Computed values

crystal, space group, case, theory, remark, result
NbMoN2, P-3m1, -, PET-MAD-S 1.6 (machine-learned potential), -, lowest optical phonon frequency at Γ (imaginary shown as negative) 106.4 cm-1
Au3Ag, Pm-3m, on the lattice of Au3Zn, PBEsol, doubtful, average DOS within approximately ±0.2 eV of the Fermi level 0.253 states/eV per atom; ⟨v_F⟩ 10.05 10⁵ m/s